PET-OMat-S (machine-learned potential) gives MoSiB4 (#71) a bulk modulus of 231 GPa.
PBEsol gives Sc2TeSeH2 (P-6m2) a bulk modulus of 92 GPa.